Calculated properties

bare TiN(100), reaction Mo(cht)(CO)3 → C10H7MoO3* + H* (by C-H scission, on the surface's metal atoms; Mo(cht)(CO)3 = tricarbonyl(cycloheptatriene)molybdenum) at a full inhibitor layer of butylphosphonic acid (bound by BuPO3H2 → PC4H10O3* + ½ H2; 5.6 per nm²), less one molecule per cell,, 1.78 nm² cell by optB88-vdW//r2SCAN+rVV10 (remark: not checked against measurements; from a constrained structure, not a true saddle) => transition-state energy (relative to the separated reactants) 3.75 eV, shift of the transition-state energy by the inhibitor (inhibited less uninhibited surface, each at its best site) 4.20 eV
bare Cu(111), reaction Hf(NEtMe)4 → Hf(NEtMe)3* + NEtMe* (Hf(NEtMe)4 = tetrakis(ethylmethylamido)hafnium) at a full inhibitor layer of butanethiol (bound by BuSH → C4H9S* + ½ H2; 6.1 per nm²), 1.48 nm² cell by rev-vdW-DF2//r2SCAN+rVV10 (remark: not checked against measurements; a higher saddle may lie on the way; a surface atom is drawn up, over an unknown barrier; from a constrained structure, not a true saddle; includes a rearrangement of the surface; the top may be a constrained point on the way into the layer) => transition-state energy (relative to the separated reactants) 2.14 eV, shift of the transition-state energy by the inhibitor (inhibited less uninhibited surface, each at its best site) 3.01 eV
amorphous Al2O3 with 7.2 OH per nm², reaction O-H* + Mo(NtBu)2(NMe2)2 → O-Mo(NtBu)2(NMe2)* + HNMe2 (Mo(NtBu)2(NMe2)2 = bis(tert-butylimido)bis(dimethylamido)molybdenum) at a full inhibitor layer of aniline (bound by aniline + OH* → C6H6N* + H2O; 4.5 per nm²), 1.11 nm² cell by HSE06-D3(BJ)//r2SCAN+rVV10 (remark: not checked against measurements; a surface atom is drawn up, over an unknown barrier; from a constrained structure, not a true saddle; one patch of a glass that a learned potential made; the slab has a lower form) => transition-state energy (relative to the separated reactants) 9.67 eV, shift of the transition-state energy by the inhibitor (inhibited less uninhibited surface, each at its best site) 10.87 eV
amorphous SiO2 with 4.1 OH per nm², reaction [C4H9O3P]H* + Ru(EtCp)(dmpd) → [C4H9O3P]Ru(EtCp)* + Hdmpd (Ru(EtCp)(dmpd) = (2,4-dimethylpentadienyl)(ethylcyclopentadienyl)ruthenium) at a full inhibitor layer of butylphosphonic acid (bound by BuPO3H2 + OH* → PC4H10O3* + H2O; 3.4 per nm²), 1.45 nm² cell by rev-vdW-DF2//r2SCAN+rVV10 (remark: not checked against measurements; a higher saddle may lie on the way; an unconfirmed saddle; one patch of a glass that a learned potential made; the slab has a lower form) => transition-state energy (relative to the separated reactants) 0.95 eV, activation barrier (from the adsorbed state) 1.78 eV
clean Mo(110), reaction [C4H9S]* + Mo(cht)(CO)3 → [C4H9S]Mo(cht)(CO)2* + CO (Mo(cht)(CO)3 = tricarbonyl(cycloheptatriene)molybdenum) at a full inhibitor layer of butanethiol (bound by BuSH → C4H9S* + ½ H2; 5.9 per nm²), 1.54 nm² supercell by r2SCAN+rVV10 (remark: not checked against measurements; a higher saddle may lie on the way; a spectator ligand has slipped on or left its metal; from a constrained structure, not a true saddle; the products lie above the transition state) => transition-state energy (relative to the separated reactants) 1.72 eV
bare Ru(0001), reaction Ru(cymene)(chd) → C16H21Ru* + H* (by C-H scission; Ru(cymene)(chd) = (1,3-cyclohexadiene)(p-cymene)ruthenium) at a full inhibitor layer of bis(dimethylamino)dimethylsilane (bound by SiMe2(NMe2)2 → SiC6H17N2* + ½ H2; 1.9 per nm²), 1.57 nm² cell by r2SCAN+rVV10 (remark: not checked against measurements; an unconfirmed saddle; the inhibitors move aside, over an unknown barrier) => transition-state energy (relative to the separated reactants) 1.32 eV, activation barrier (from the adsorbed state) 2.09 eV, shift of the transition-state energy by the inhibitor (inhibited less uninhibited surface, each at its best site) 3.68 eV
amorphous Si$_3$N$_4$ with surface densities of 4.3 NH$_2$ and 4.3 NH per nm², reaction [C8H17O3P]H* + RuO4 → [C8H17O3P]ORuO2(OH)* at a full inhibitor layer of octylphosphonic acid (bound by OctPO3H2 + NH2* → PC8H18O3* + NH3; 4.3 per nm²), less one molecule per cell,, 1.16 nm² supercell by r2SCAN+rVV10 (remark: not checked against measurements; an unconfirmed saddle; its edge-sharing tetrahedra may be unusually reactive; one patch of a glass that a learned potential made; the reference layer relaxed to a lower form; the slab has a lower form) => transition-state energy (relative to the separated reactants) 0.63 eV, activation barrier (from the adsorbed state) 1.04 eV
amorphous HfO2 with 6.7 OH per nm², reaction O-H* + MoCl5 → O-MoCl4* + HCl at a full inhibitor layer of aniline (bound by aniline + OH* → C6H6N* + H2O; 4.2 per nm²), less one molecule per cell,, 1.19 nm² cell by r2SCAN+rVV10 (remark: not checked against measurements; one patch of a glass that a learned potential made) => transition-state energy (relative to the separated reactants) -1.00 eV, activation barrier (from the adsorbed state) 0.86 eV, shift of the transition-state energy by the inhibitor (inhibited less uninhibited surface, each at its best site) 0.95 eV
clean W(110), reaction C3H9Si* + H2O → C3H10OSi + H* at a full inhibitor layer of chlorotrimethylsilane (bound by SiMe3Cl → SiC3H9* + Cl*; 2.0 per nm²), 1.48 nm² supercell by optB88-vdW//r2SCAN+rVV10 (remark: r2SCAN+rVV10 missed its lab check on layers' densities and losses; a higher saddle may lie on the way) => transition-state energy (relative to the separated reactants) 0.21 eV, largest barrier from a minimum on the path itself 1.41 eV